First-principles data

CH₃ adsorbed on the Rh(111) surface precovered with 11.9 × 10^14 F atoms/cm², A = 1.01 nm²
functional: RPBE//rev-vdW-DF2
remark: the same calculation in rev-vdW-DF2 missed its lab check on clean surfaces
E_ads (negative if bound): -0.98 eV
adsorption energy difference from the bare surface (positive if weaker): 0.43 eV

Al(CH3)3 adsorbed on Mo(321) precovered with 1.8 acac per nm², 1.67 nm² cell, acac: acetylacetonate
functional: RPBE//rev-vdW-DF2
remark: the same calculation in rev-vdW-DF2 missed its lab check on clean surfaces; an adsorbed state may be short-lived; it may split as it lands; the layer has a lower arrangement that the search missed
E_ads (negative if bound): -0.67 eV

CH3CH(CH3)OH adsorbed on Ru(0001) precovered with 9.8 O per nm², 1.02 nm² cell
functional: r²SCAN+rVV10//rev-vdW-DF2
remark: the same calculation in rev-vdW-DF2 missed its lab check on clean surfaces
E_ads (negative if bound): -1.46 eV
adsorption energy difference from the bare surface (positive if weaker): -0.36 eV

SiHCl3 adsorbed on Si-terminated Mo3Si(110) precovered with 11.8 N per nm², 1.35 nm² cell
functional: RPBE//rev-vdW-DF2
remark: the same calculation in rev-vdW-DF2 missed its lab check on clean surfaces; the surface itself rearranges; the layer rearranges into a lower form than its reference; may include a further rebuilding of the surface
E_ads (negative if bound): 0.26 eV

HCOOH(ads) on Ir(111) (1.9 CH3C5H4/nm² preadsorbed), A = 1.61 nm²
functional: RPBE//rev-vdW-DF2
remark: the same calculation in rev-vdW-DF2 missed its lab check on clean surfaces
E_ads (negative if bound): 0.29 eV